First-principles data

r2SCAN+rVV10 gives Pb7LaGdTh7Cl48 (No. 1) a calculated density of 4.68 g/cm^3, a formation energy with respect to competing phases of 64 meV per atom and a cohesive energy of 4.33 eV/atom.